{"formula": "surface reaction MoO(OH)Cl₂(ads) + H(ads) → MoOCl₂(ads) + H₂O(ads) on Mo(321)", "xc": "optB88-vdW//rev-vdW-DF2", "remark": "this method puts whole depositions too far uphill", "ΔE_rxn (species adsorbed separately) [eV]": 1.32}
{"formula": "the reaction Al(CH3)3F* → Al(CH3)3* + F* on Ru(0001)", "xc": "RPBE//rev-vdW-DF2", "remark": "this method puts whole depositions too far uphill; a bond is so stretched that an adsorbate may be little more than its pieces; a pose with a barely broken bond is lower", "ΔE_rxn (species adsorbed separately) [eV]": 1.46}
{"formula": "amorphous SiO₂ surface with an OH density of 4.1 nm⁻²", "case": "reaction [C2H3O2]* + Hf(NO3)4 → NO3* + [C2H3O2]Hf(NO3)3 at a full inhibitor layer of acetic acid (bound by AcOH + OH* → C2H3O2* + H2O; 3.4 per nm²), supercell area of 1.45 nm²", "xc": "ωB97M-V//r2SCAN+rVV10", "remark": "not checked against measurements; one patch of a glass that a learned potential made; the slab has a lower form", "reaction energy with the products still adsorbed, referenced to the separated reactants [eV]": -0.89, "net reaction energy with reactants and products at infinite separation [eV]": 0.35}
{"formula": "the reaction Rh(hfac)(CO)2* + H* → Rh(CO)2* + Hhfac* on Rh(111)", "case": "Hhfac: hexafluoroacetylacetone (enol), hfac: hexafluoroacetylacetonate", "xc": "r2SCAN+rVV10//rev-vdW-DF2", "remark": "this method puts whole depositions too far uphill; the slab's lower magnetic state isn't used", "ΔE_rxn (species adsorbed separately) [eV]": 0.23}